Calculated properties

At the r2SCAN ΔSCF on HSE06 geometries level, a Si atom (bonded to 4 O at 1.61 to 1.62 Å; bonded to the added O; 4.7 Å into the amorphous SiO2 from the interface) at interstitial O (charge -1; spin moment 1 μB; 4.1 Å into the amorphous SiO2 from the interface) in a stack of 1.5% biaxially compressed SiO2/Si(001) (remark: atoms' shifts narrowly missed their lab check; one small model of the interface; the mean of any spin-split line; includes a wider rearrangement of the stack; atoms move off their sites; a lower structure may be missing; the frozen core made Si's shifts 12% too large in test molecules; not converged with the cell's size) shows a ΔEB(Si 2p) relative to the same atom in the defect-free system of -0.41 eV. At the r2SCAN ΔSCF on HSE06 geometries level, a Si atom (bonded to 1 H at 1.80 Å and 3 C at 1.81 Å; bonded to the added H; 3.8 Å into the 4H-SiC from the interface at the Si face (0001) of 4H-SiC) at interstitial H (charge +1; 2.0 Å into the 4H-SiC from the interface at the Si face (0001) of 4H-SiC) in a stack of nitrided SiO2 on the polar faces of 4H-SiC (remark: atoms' shifts narrowly missed their lab check; one small model of the interface; the frozen core made Si's shifts 12% too large in test molecules) shows a ΔEB(Si 2p) relative to the same atom in the defect-free system of 1.10 eV.